Within PBEsol on HSE06 geometries, Hf replacing Zr next to Ti replacing Zr in monoclinic O2Zr (charge -2, spin 1, about C1 symmetry, nucleus: O with 2 Zr at 2.11 to 2.20 Å, 1 Hf at 2.12 Å and 1 Ti at 2.31 Å, 2.31 Å from the atom with the most spin) is found to have a ¹⁷O hyperfine coupling (A_xx + A_yy + A_zz)/3 of 1.83 MHz, a uniaxial hyperfine constant b of the oxygen-17 nucleus (A∥ = a + 2b) of 0.53 MHz, a ¹⁷O quadrupole coupling constant of -0.96 MHz and a spin density integrated over the atom's Voronoi cell of 0.025 electrons.
the gas-phase protolysis Cu(acac)2 + (CH3)3CNH2 → Cu((CH3)3CNH)(acac) + Hacac (Hacac: acetylacetone (enol), acac: acetylacetonate) was studied in collision-limit rate theory on PBE0-D3(BJ)//ωB97X-D3(BJ) (remark: the same calculation in ωB97M-V missed its lab check on rates; no saddle was found, and the real rate may be far lower), where its log10 k_∞ at 100 °C (upper limit, k_∞ in cm³ molecule⁻¹ s⁻¹) equals -20.5, its log10 k_∞ at 200 °C (upper limit, k_∞ in cm³ molecule⁻¹ s⁻¹) equals -17.9, its log10 k_∞ at 300 °C (upper limit, k_∞ in cm³ molecule⁻¹ s⁻¹) equals -16.2 and its log10 k_∞ at 400 °C (upper limit, k_∞ in cm³ molecule⁻¹ s⁻¹) equals -15.1.
Within DFT (PBEsol), perovskite SrZrO3 with 1 Ga for Zr and 1 Ta for Zr in 8 formula units (lowest arrangement found, stress-free, space group P-1, pseudocubic axes a ≤ b ≤ c, single domain at 0 K and fixed strain) (remark: the same calculation in r2SCAN+rVV10 missed its lab check) is found to have a lowest eigenvalue of ε(0) of 33.2, an intermediate principal static dielectric constant of 37.5 and a max. principal static k-value of 50.3.
An O atom (bonded to 1 H at 0.97 Å and 2 In at 2.11 to 2.20 Å; bonded to the added H; 3.0 Å into the amorphous In2O3 from the interface) at an In vacancy with added 3 H (charge 0; 3.4 Å into the amorphous In2O3 from the interface) in a stack of amorphous HfO2 on amorphous In2O3 was studied in HSE06 ΔSCF (remark: atoms' shifts narrowly missed their lab check; one small model of the interface; includes a wider rearrangement of the stack), where its O 1s binding energy shift relative to the average inside the defect-free amorphous In2O3 equals 1.23 eV.
Within r2SCAN molecular dynamics, the recoil ejection of Cl from the surface of (0001) surface of α-quartz SiO2 bearing 9.7 geminal silanols per nm², with 4.2 HCl per nm² added (kick along the outward normal to the Cl atom, which has no covalent bonds to the surface and lies 1.03 Å below the highest atom, 1.44 nm² cell at 0 K, one trajectory after a recoil of 2.07 eV, the departing fragment being the kicked atoms with any ligands that hung on them, less any that have broken away) (remark: may be off, as the trajectory didn't conserve energy well) is found to have a restoring force acting on the outgoing fragment, t = 155.8 fs of -0.31 eV/Å, a restoring force acting on the outgoing fragment, t = 193.09 fs of 0.36 eV/Å, a restoring force acting on the outgoing fragment, t = 243.39 fs of 0.62 eV/Å, a restoring force acting on the outgoing fragment, t = 294.81 fs of 0.83 eV/Å, a restoring force acting on the outgoing fragment, t = 342.34 fs of 0.59 eV/Å and a restoring force acting on the outgoing fragment, t = 394.16 fs of 1.01 eV/Å.
An F atom (bonded to C; F-C 1.31 Å; one of 2 alike) of intact adsorbed hexafluoroacetylacetone (enol) on HfO2(001) (monoclinic, fluorinated, bridging F: 7.6 nm⁻²) (coverage 0.95 per nm²) was studied in HSE06 ΔSCF on r2SCAN+rVV10 geometries (remark: not checked against measurements; one of several forms of this termination; the surface is metastable, as it has a lower form; at best metastable, as a reacted form is lower), where its F 1s binding energy shift with respect to F bonded to C in Hhfac vapor, average of 3 like atoms equals -0.25 eV.
Rh(CH2CHCH2)(CO)2 on Al/Rh-terminated RhAl(110) with 2.0 preadsorbed CH3CH(CH2)CH3 per nm² (1.01 nm² cell) was studied in rev-vdW-DF2 (remark: the layer rearranges into a higher form than its reference, and a lower one may exist), where its shortest Rh–Al bond length between adsorbate and surface equals 2.37 Å, its shortest adsorbate-surface Rh-Rh bond length equals 2.78 Å, its shortest C–Rh bond length between adsorbate and surface equals 2.04 Å, its r_max(Rh–C), adsorbate-internal bonds equals 2.42 Å, its longest C-C bond length in the adsorbate equals 1.48 Å and its C–O bond length in the adsorbate equals 1.18 Å.
TS2 of the aqueous SiF3-OSiH3 + F⁻ reaction (Si–O cleavage, cluster model of SiO2) (6 further explicit waters, etchant at 1 mol/L, associative path; at this point: Si-O forms) was studied in B3LYP-D4/C-PCM, where its silicon–oxygen separation along the bond to the leaving group equals 1.677 Å, its abs(ν_imag) equals 69 1/cm, its r(Si–O, forming) equals 3.014 Å and its angle between the incoming and leaving groups at the reaction center equals 78 deg.
Within RPBE on r2SCAN geometries, Be on N's site in TiN (Fm-3m) (rich limits set by the pure elements or spontaneous vacancies, ignoring other compounds) (remark: not checked against measurements) is found to have a solution energy of Be under Ti-rich conditions, relative to bulk Be of 2.20 eV and a solution energy of Be under N-rich conditions, relative to bulk Be of 3.97 eV.
Within rev-vdW-DF2, the reaction Ti(N(CH3)2)3Cp(g) + 2 H2(g) + 2 SiH4(g) → TiSi2(s) + 3 HCN(g) + 8 CH4(g) (remark: this method missed its lab check, putting depositions too far uphill) is found to have a ZPE-uncorrected reaction energy (electronic energies only) of -1.81 eV, a Gibbs free energy of reaction at 200 °C and 1 bar partial pressure of each gas of -5.82 eV, a Gibbs free energy of reaction at 300 °C and 1 bar partial pressure of each gas of -6.71 eV and a Gibbs free energy of reaction at 400 °C and 1 bar partial pressure of each gas of -7.58 eV.
Within LAK on r2SCAN geometries, a Ga atom (bonded to 5 O at 1.83 to 2.18 Å) in amorphous gallium-zinc oxide (2:1 Ga:Zn) (defect-free, quenched sample 5) (remark: such values missed their lab check; a learned potential made the glass; the sign means little, as η is near 1) is found to have a ⁷¹Ga quadrupole coupling constant (C_Q) of 18.7 MHz.
Within DFT (r2SCAN), S replacing O in cubic La2O3 is found to have a minimum S–O interatomic distance in charge state +6 of 1.53 Å, an off-centre displacement of the S atom at charge +6 of 2.61 Å, a minimum S–O interatomic distance in charge state +2 of 1.71 Å, an off-centre displacement of the S atom at charge +2 of 1.80 Å, a minimum S–La interatomic distance in charge state 0 of 2.68 Å and an off-centre displacement of the S atom at charge 0 of 0.47 Å.